Simulation summary

formula & space group & system & method & energy relative to the unstrained cell [meV/atom] & mean in-plane stress, positive in tension [GPa] \\
\hline
GeZr$_2$S$_3$Se$_3$ & P3m1 & +1.5% biaxial strain parallel to (10-10) & DFT-LDA & 2.537 & 1.198 \\